## diamond cubic Si [Fd-3m], Sb on Si's site next to Te on Si's site, charge 0, spin 1/2, about C3v symmetry, nucleus: Sb with 3 Si at 2.54 Å and 1 Te at 3.25 Å, part of the defect, 4.05 Å from the atom with the most spin
PBEsol on HSE06 geometries results
remark: the cell is far too small for this state
CQ(¹²¹Sb): 157 MHz
integrated spin magnetization in the atom's Voronoi volume: 0.008 electrons

## rutile SnO2 [P42/mnm], Sb on Sn's site next to Zn on Sn's site, charge +1, spin 1, about C1 symmetry, nucleus: Sb with 6 O at 1.94 to 2.03 Å, part of the defect, 4.97 Å from the atom with the most spin
DFT-HSE06 results
CQ(¹²¹Sb): -91.0 MHz
quadrupolar asymmetry parameter ηQ: 0.80
integrated spin magnetization in the atom's Voronoi volume: 0.000 electrons